Calculated properties

At the ωB97M-V/SMD//B3LYP-D4 level, Al(OH)F(H2O)–OAl(OH)2(H2O) + H3O⁺(aq) (Al–O acid hydrolysis, Al2O3 cluster model) (microsolvated by 3 additional H2O, c(etchant) = 1 mol/L, bond hydrolysis) (remark: this method missed its lab check; includes the metal's uptake of water; the metal may hold too few waters; forms with a further bridge, which can be much lower, were left out) shows a Gibbs free energy of the reactant complex relative to the separated reactants at 25 °C of -59.2 kJ/mol, a relative Gibbs free energy of the Al–O cleavage TS at 25 °C (separated reactants = 0) of 3.7 kJ/mol and a ΔG of the product complex vs. separated reactants (25 °C) of -11.7 kJ/mol. At the ωB97M-V/C-PCM//B3LYP-D4 level, Si-H bond oxidation by aqueous HO2⁻ (SiGe cluster model Si(GeH3)(SiH3)2-H) (3 more waters included explicitly, 1 mol dm⁻³ etchant, oxidation proceeds stepwise) (remark: this method missed its lab check) shows a Gibbs free energy of the reactant complex relative to the separated reactants at 25 °C of 27.3 kJ/mol, a G(TS1) − G(separated reactants) for Si–O formation at 25 °C of 27.8 kJ/mol, a ΔG of the adduct intermediate with respect to the separate reactants at 25 °C of 3.7 kJ/mol and a ΔG of the product complex vs. separated reactants (25 °C) of -409.9 kJ/mol. At the ωB97M-V/SMD//B3LYP-D4 level, the reaction of the F⁻ anion with Si(OH)F2–OSiH3 (model compound for SiO2) that cleaves the Si–O linkage in water (2 additional explicit H₂O, etchant at 1 mol L⁻¹, associative reaction path) (remark: this method missed its lab check) shows a Gibbs free energy of the reactant complex relative to the separated reactants at 25 °C of -7.1 kJ/mol, a G(TS1) − G(separated reactants) for Si–F formation at 25 °C of 1.3 kJ/mol, a free-energy difference at 25 °C (first intermediate, an adduct, minus separated reactants) of -30.4 kJ/mol, a relative Gibbs energy of the adduct INT2 (25 °C, separated reactants as zero) of -0.3 kJ/mol, a ΔG of TS3 vs. separated reactants (Si-O bond breaking, 2 H transfers, 25 °C) of 43.7 kJ/mol and a ΔG of the product complex vs. separated reactants (25 °C) of -26.6 kJ/mol. At the LC-ωPBE-D3(BJ)/SMD//B3LYP-D4 level, the aqueous cleavage of the B-N bond of B(OH)2-NHBH2 (a cluster model of boron nitride) by OH⁻ (3 further explicit waters, etchant at 1 mol/L, associative path) (remark: this method missed its lab check) shows a Gibbs free energy of the reactant complex relative to the separated reactants at 25 °C of 12.1 kJ/mol, a Gibbs free energy of the first transition state (B-O bond formation and H transfer) relative to the separated reactants at 25 °C of 50.6 kJ/mol, a ΔG of the adduct intermediate with respect to the separate reactants at 25 °C of -1.9 kJ/mol, a ΔG(TS2, B–N cleavage + H transfer) vs. separated reactants at 25 °C of 75.8 kJ/mol and a ΔG of the product complex vs. separated reactants (25 °C) of -30.2 kJ/mol. At the r²SCAN-D4/SMD//B3LYP-D4 level, the aqueous cleavage of the Ga-P bond of Ga(OH)2(H2O)-PH2 (a cluster model of GaP) by water (1 further explicit water, in pure water, hydrolysis) (remark: this method missed its lab check; includes the metal's uptake of water; the metal may hold too few waters) shows a Gibbs free energy of the reactant complex relative to the separated reactants at 25 °C of -7.5 kJ/mol, a Gibbs energy of the first transition state relative to the separated reactants (3 H transfers, 25 °C) of 48.6 kJ/mol, a G(intermediate) − G(separated reactants) at 25 °C (bond intact, no new metal-bound group other than water) of 10.5 kJ/mol, a Gibbs energy of the second transition state relative to the separated reactants (Ga-O forms and Ga-P breaks, 25 °C) of 45.1 kJ/mol and a ΔG of the product complex vs. separated reactants (25 °C) of -1.2 kJ/mol. At the ωB97M-V/SMD//B3LYP-D4 level, the reaction of the F⁻ anion with Si(OH)3–GeH3 (model compound for SiGe) that cleaves the Si–Ge linkage in water (3 additional explicit H₂O, etchant at 1 mol L⁻¹, associative reaction path) (remark: this method missed its lab check) shows a Gibbs free energy of the reactant complex relative to the separated reactants at 25 °C of 14.9 kJ/mol, a G(TS1) − G(separated reactants) for Si–F formation at 25 °C of 33.0 kJ/mol, a free-energy difference at 25 °C (first intermediate, an adduct, minus separated reactants) of 25.9 kJ/mol, a ΔG of TS2 vs. separated reactants (Si–Ge cleavage, 25 °C) of 30.2 kJ/mol, a relative free energy of the bond-cleaved second intermediate bearing a new group on its center (25 °C, sum of isolated reactants set to zero) of -0.2 kJ/mol and a G(TS3, H transfer) − G(isolated reactants) at 25 °C of 14.4 kJ/mol. At the ωB97M-V/SMD//B3LYP-D4 level, Si–Ge bond cleavage in Si(GeH3)3-GeH3 (a cluster model of SiGe) by HF in aqueous solution (3 additional explicit H₂O, etchant at 1 mol L⁻¹, associative reaction path) (remark: this method missed its lab check) shows a Gibbs free energy of the reactant complex relative to the separated reactants at 25 °C of 27.3 kJ/mol, a Gibbs energy change at 25 °C on going from the separated reactants to transition state 1 (Si-F formation accompanied by 2 H transfers) of 103.1 kJ/mol, a free-energy difference at 25 °C (first intermediate, an adduct, minus separated reactants) of 90.4 kJ/mol, a relative free energy of the bond-cleaved second intermediate bearing a new group on its center (25 °C, sum of isolated reactants set to zero) of 107.6 kJ/mol, a Gibbs free energy change at 25 °C from the separated reactants to the third transition state (2 H transfers) of 112.3 kJ/mol and a ΔG of the product complex vs. separated reactants (25 °C) of -18.3 kJ/mol. According to PBE0-D3(BJ)/SMD//B3LYP-D4, the aqueous cleavage of the Ga-N bond of Ga(OH)2(H2O)-NH2 (a cluster model of GaN) by OH⁻ (3 further explicit waters, etchant at 1 mol/L, hydrolysis) (remark: this method missed its lab check; includes the metal's uptake of water; the metal may hold too few waters) has a Gibbs free energy of the reactant complex relative to the separated reactants at 25 °C of 3.4 kJ/mol, a relative Gibbs free energy of the Ga–N cleavage TS at 25 °C (separated reactants = 0) of 5.8 kJ/mol and a ΔG of the product complex vs. separated reactants (25 °C) of -8.1 kJ/mol. According to ωB97M-V/C-PCM//B3LYP-D4, Ge–Si hydrolysis (cluster: GeH(SiH3)(OH)-SiH3, model for: SiGe, reagent and solvent: water) (in neat water with 3 additional explicit waters, direct route without adduct formation) (remark: this method missed its lab check) has a Gibbs free energy of the reactant complex relative to the separated reactants at 25 °C of 14.5 kJ/mol, a relative free energy of the TS (Ge-O formation, Ge-Si cleavage and H transfer, separated reactants = 0, 25 °C) of 174.6 kJ/mol and a ΔG of the product complex vs. separated reactants (25 °C) of -3.7 kJ/mol. At the ωB97M-V/SMD//B3LYP-D4 level, Ga–Sb bond cleavage in GaCl2(H2O)-SbH2 (a cluster model of GaSb) by HF in aqueous solution (explicit solvation by 3 further H2O, 1 mol dm⁻³ etchant, mechanism in which the metal first coordinates the new ligand) (remark: this method missed its lab check; includes the metal's uptake of water; the metal may hold too few waters) shows a Gibbs free energy of the reactant complex relative to the separated reactants at 25 °C of 5.4 kJ/mol, a Gibbs free energy of the first transition state (Ga-F bond formation and H transfer) relative to the separated reactants at 25 °C of 35.1 kJ/mol, a relative free energy ΔG of IM1 at 25 °C (bond still intact, new ligand other than water at the metal centre, separated reactants taken as zero) of 3.4 kJ/mol, a Gibbs free energy change from the isolated reactants to the second transition state (hydrogen transfer) at 25 °C of 78.3 kJ/mol, a Gibbs free energy change at 25 °C from the separated reactants to the second intermediate, with the bond intact and a new non-water ligand on the metal center of 49.0 kJ/mol and a relative Gibbs energy of TS3 (Ga-Sb scission, 25 °C, separated reactants = 0) of 49.6 kJ/mol. According to ωB97M-V/SMD//B3LYP-D4, Si-C cleavage by HF2⁻(aq) in Si(OH)3-CH2SiH3 (cluster model for SiC or SiCO) (no further explicit waters, etchant at 1 mol/L, associative path) (remark: this method missed its lab check; with so few waters the separated reactants lie too high, so the etchant seems too reactive) has a Gibbs free energy of the reactant complex relative to the separated reactants at 25 °C of -3.0 kJ/mol, a G(TS1) − G(separated reactants) for Si–F formation at 25 °C of 37.4 kJ/mol, a ΔG of the adduct intermediate with respect to the separate reactants at 25 °C of 21.5 kJ/mol, a G(TS2) − ΣG(isolated reactants) for Si–C bond breaking with H transfer at 25 °C of 118.5 kJ/mol and a ΔG of the product complex vs. separated reactants (25 °C) of -106.8 kJ/mol. According to r²SCAN-D4/SMD//B3LYP-D4, the OH⁻-induced Si-Si cleavage in water of the SiH2-SiH2 linkage in the cyclic a-Si model cluster SiH2(SiH2)5 (3 additional explicit H₂O, etchant at 1 mol L⁻¹, associative reaction path) (remark: this method missed its lab check) has a Gibbs free energy of the reactant complex relative to the separated reactants at 25 °C of 29.0 kJ/mol, a G(TS1) − G(separated reactants) for Si–O formation at 25 °C of 50.9 kJ/mol, a free-energy difference at 25 °C (first intermediate, an adduct, minus separated reactants) of 31.8 kJ/mol, a ΔG(TS2, Si–Si cleavage) vs. separated reactants at 25 °C of 53.0 kJ/mol, a relative free energy of the bond-cleaved second intermediate bearing a new group on its center (25 °C, sum of isolated reactants set to zero) of 28.6 kJ/mol and a G(TS3, H transfer) − G(isolated reactants) at 25 °C of 24.6 kJ/mol.